Calculated properties

rev-vdW-DF2 predicts that As in place of one N atom 4.3 Å below the TiN(100) surface (remark: run without spin, though it may be magnetic) has an As height above the topmost atoms of the clean surface of -4.22 Å, a displacement Δr of As from its nominal lattice site of 0.07 Å, a minimum As–Ti interatomic distance of 2.31 Å, a Bader net atomic charge Q(As) of -1.11 e and a largest atomic displacement in the host lattice of 0.31 Å.
rev-vdW-DF2 predicts that substitutional As at the Ru site 0.2 Å below the Ru/Si-terminated (110) surface of CsCl-type RuSi (off-site relaxation of As) (remark: metastable, as the impurity lies lower away from the site) has an As height above the topmost atoms of the clean surface of 1.55 Å, a displacement Δr of As from its nominal lattice site of 2.18 Å, a minimum As–Si interatomic distance of 2.37 Å, a minimum As–Ru interatomic distance of 2.42 Å, a Bader net atomic charge Q(As) of -0.21 e and a largest atomic displacement in the host lattice of 0.19 Å.
rev-vdW-DF2 gives one As atom replacing one Si atom 1.9 Å under the Si-terminated (10-12) face of NbSi2 an As height above the topmost atoms of the clean surface of -1.81 Å, a displacement Δr of As from its nominal lattice site of 0.10 Å, a minimum As–Si interatomic distance of 2.54 Å, a minimum As–Nb interatomic distance of 2.57 Å, a Bader net atomic charge Q(As) of -0.77 e and a largest atomic displacement in the host lattice of 0.23 Å.
rev-vdW-DF2 gives one As atom replacing one Al atom 5.3 Å under the Al-terminated (110) face of Al3Ta an As height above the topmost atoms of the clean surface of -5.32 Å, a displacement Δr of As from its nominal lattice site of 0.02 Å, a minimum As–Al interatomic distance of 2.74 Å, a minimum As–Ta interatomic distance of 2.82 Å, a Bader net atomic charge Q(As) of -1.27 e and a largest atomic displacement in the host lattice of 0.10 Å.
rev-vdW-DF2 gives substitutional As at the Rh site 2.3 Å below the Al/Rh-terminated RhAl(110) surface (remark: metastable, as a structure with a displaced host atom lies lower) an As height above the topmost atoms of the clean surface of -1.80 Å, a displacement Δr of As from its nominal lattice site of 0.46 Å, a minimum As–Rh interatomic distance of 2.60 Å, a minimum As–Al interatomic distance of 2.66 Å, a Bader net atomic charge Q(As) of -0.74 e and a largest atomic displacement in the host lattice of 0.48 Å.
rev-vdW-DF2 gives As_Ru in RuAl(100) (Al-terminated, site depth 1.3 Å) (remark: metastable, as the impurity lies over 1 eV lower away from the site) an As height above the topmost atoms of the clean surface of -1.58 Å, a displacement Δr of As from its nominal lattice site of 0.32 Å, a minimum As–Ru interatomic distance of 2.59 Å, a minimum As–Al interatomic distance of 2.64 Å, a Bader net atomic charge Q(As) of -1.00 e and a largest atomic displacement in the host lattice of 0.19 Å.
rev-vdW-DF2 gives As_Co in FM Co(0001) (site depth 1.9 Å) an As height above the topmost atoms of the clean surface of -1.96 Å, a displacement Δr of As from its nominal lattice site of 0.02 Å, a minimum As–Co interatomic distance of 2.49 Å, a Bader net atomic charge Q(As) of -0.20 e, a change in the slab's magnetic moment of -2.8 μB and a largest atomic displacement in the host lattice of 0.07 Å.
rev-vdW-DF2 gives As-substituted Nb(110) (one host atom replaced in the top layer) an As height above the topmost atoms of the clean surface of -0.03 Å, a displacement Δr of As from its nominal lattice site of 0.03 Å, a minimum As–Nb interatomic distance of 2.78 Å, a Bader net atomic charge Q(As) of -1.04 e and a largest atomic displacement in the host lattice of 0.10 Å.
rev-vdW-DF2 gives one arsenic atom incorporated on the nickel sublattice of NiSi at 0.1 Å below the Ni/Si-terminated (010) face (cell edges b₀ < a₀ < c₀, As sits off the site in the optimized structure) an As height above the topmost atoms of the clean surface of 0.77 Å, a displacement Δr of As from its nominal lattice site of 1.27 Å, a minimum As–Si interatomic distance of 2.43 Å, a minimum As–Ni interatomic distance of 2.44 Å, a Bader net atomic charge Q(As) of -0.33 e and a largest atomic displacement in the host lattice of 1.00 Å.
rev-vdW-DF2 gives the Si-terminated NiSi2(111) slab with one As atom substituted for Si in its uppermost atomic plane an As height above the topmost atoms of the clean surface of 0.27 Å, a displacement Δr of As from its nominal lattice site of 0.27 Å, a minimum As–Ni interatomic distance of 2.44 Å, a minimum As–Si interatomic distance of 2.80 Å, a Bader net atomic charge Q(As) of -0.06 e and a largest atomic displacement in the host lattice of 0.02 Å.
rev-vdW-DF2 predicts that the Pt(111) slab with a single As-for-Pt substitution at 4.6 Å depth has an As height above the topmost atoms of the clean surface of -4.36 Å, a displacement Δr of As from its nominal lattice site of 0.22 Å, a minimum As–Pt interatomic distance of 2.63 Å, a Bader net atomic charge Q(As) of 0.57 e and a largest atomic displacement in the host lattice of 0.04 Å.
rev-vdW-DF2 gives As in place of one N atom 2.4 Å below the N-terminated ε-TaN(10-11) surface an As height above the topmost atoms of the clean surface of -2.28 Å, a displacement Δr of As from its nominal lattice site of 0.15 Å, a minimum As–Ta interatomic distance of 2.32 Å, a minimum As–N interatomic distance of 2.73 Å, a Bader net atomic charge Q(As) of -0.86 e and a largest atomic displacement in the host lattice of 0.39 Å.